compound  space group  functional  energy separation between the two highest valence bands [eV]
InIrSe3  R-3  r2SCAN  0.26
Sr2Sb2S5  Ima2  r2SCAN+rVV10  0.90
Li3Y2ScSe6  C2/m  r2SCAN  0.00
CaPtF6  C2/m  r2SCAN  0.01
C9H11O3N  P1  r2SCAN+rVV10  0.78
LiGaTeS  Cc  r2SCAN  0.31
NH4HF2  Pmna  r2SCAN+rVV10  0.00
ordered Ba0.5Sr0.5Cl2  R-3m  r2SCAN+rVV10  0.11
Tl3La2PmS6  C2/m  r2SCAN+rVV10  1.04
Sr2BeSi2O7  P-42_1m  r2SCAN  0.00
CsCuS6  P-1  r2SCAN+rVV10  0.20
C9H13F6N2O2PRu  P1  r2SCAN+rVV10  0.07
Na2Nb2O5Cl2  I4/mmm  r2SCAN  0.00
Na2Al2O(BO3)2  P-31c  r2SCAN  0.00
Ca2TaN3  Cmc2_1  r2SCAN  0.11
LiSr2C3H  P4/mbm  r2SCAN  1.17
C10H4Cl8N2Zn  P4_2nm  r2SCAN+rVV10  0.00
NaLi2PS4  I-42m  r2SCAN  0.04
K2BaGeSe4  I-42m  r2SCAN+rVV10  0.17
SrSe3  P-421m  r2SCAN+rVV10  0.00
Cd3(CO3)(SeO3)(OH)2  Pnma  r2SCAN+rVV10  0.00
KHSiO3  Cmce  r2SCAN  0.00
Ca2CdSb2  Pnma  r2SCAN+rVV10  0.11
RbMgHF2  P4/mmm  r2SCAN  2.86
KSn4(PO4)3  R3c  r2SCAN  0.00
La2MgTiO6  R-3  r2SCAN  0.13
Cs2PrNpO6  Fm-3m  r2SCAN  0.00
Cs4La3YS8  R-3m  r2SCAN+rVV10  0.00
RbAgMgS2  Cmme  r2SCAN+rVV10  0.68
Rb2TlGaF6  Fm-3m  r2SCAN  1.99
CsYZnBr6  P312  r2SCAN+rVV10  0.00
CuBr  P63/mmc  r2SCAN  0.00